Computed values

With r2SCAN+rVV10, we obtain for CaPbTl₂Se₂Br₂ in R3m, rhombohedral (1/1 superlattice) a mh* (harmonic average over directions) of 0.397 mₑ. With DFT-PBEsol, we obtain for HfFeZn₄ in F4̄3m, cubic a mh* (harmonic average over directions) of 0.341 mₑ, a G_VRH of 80.21 GPa, a polycrystalline Young's modulus (Hill) of 203.7 GPa, a C11 of 260.5 GPa, a C12 of 90.78 GPa and a C44 of 77.25 GPa. With AM05, we obtain for NaLiSc₂S₄ in P3m1, trigonal (1/1 superlattice) a mh* (harmonic average over directions) of 0.493 mₑ. Calculations on BeHgGe₂As₄ in I4̄, tetragonal with DFT-r2SCAN yield a mh* (harmonic average over directions) of 0.081 mₑ. Calculations on BaSrIn₂Sn₂H₂ in Pm, monoclinic (1/1 superlattice) with DFT-r2SCAN yield a mh* (harmonic average over directions) of 0.091 mₑ. With DFT-HSE06, we obtain for ordered Mg₀.₅Zn₀.₅Se in P4̄2₁m, tetragonal (2/2 superlattice) a mh* (harmonic average over directions) of 0.816 mₑ. Calculations on ZnSiAsP in I2₁2₁2₁, orthorhombic (1/1 superlattice) with DFT-HSE06 yield a mh* (harmonic average over directions) of 0.279 mₑ. Calculations on MgZn₃Hg₂TeSSe₄ in Cm, monoclinic (1/1 superlattice) with DFT-r2SCAN yield a mh* (harmonic average over directions) of 0.298 mₑ. With DFT (LDA), we obtain for KAlO₂ (potassium aluminate) in P6₃/mmc, hexagonal a mh* (harmonic average over directions) of 1.964 mₑ. With MS-B86bl, we obtain for ordered Al₀.₅In₀.₅Se in Pmmn, orthorhombic (2/2 superlattice) (remark: doubtful: the gap is so narrow that the bands may be inverted) a mh* (harmonic average over directions) of 0.155 mₑ. Calculations on Rb₂MnBr₂Cl₂ in I4/mmm, tetragonal (1/1 superlattice) with DFT-PBEsol (remark: not the ground state) yield a mh* (harmonic average over directions) of 0.576 mₑ, a largest on-site spin moment of 4.420 μ_B, a magnetocrystalline anisotropy energy (MAE, easy axis positive) of -0.069 meV per atom, a uniaxial magnetocrystalline anisotropy constant Ku (positive for easy axis) of -0.366 MJ/m³, an orbital magnetic moment μL of the most magnetic species of 0.000 μ_B and a G_VRH of 9.14 GPa. Calculations on CsRbZn₂P₂ in P3̄m1, trigonal with DFT-r2SCAN yield a mh* (harmonic average over directions) of 0.220 mₑ.